Computed values

According to r²SCAN ΔSCF, an In atom (neighbours O at 2.13, 2.13, 2.22 and 2.28 Å; H at 1.77 Å; nearest metal Zn at 3.19 Å; 1.77 Å from the defect) at an O vacancy holding one H (charge -1; as H on metal; the missing O was bonded to 1 In, 1 Ga and 2 Zn; nearest metals Ga at 1.7 Å, Zn at 1.9 Å, In at 2.4 Å, Zn at 2.5 Å and Ga at 3.5 Å) in amorphous InGaZnO4 cooled from the melt at 3 K/ps (remark: not checked against measurements; a learned potential made the glass; it may ionize in a larger cell; metals trap two of the electrons, and in HSE06 such forms are almost never as stable as charge +1; without the cell's charged background, about 0.2 eV higher per unit of positive charge) has a core-level In 3d binding-energy shift (relative to its element's mean in the defect-free film) of -0.21 eV.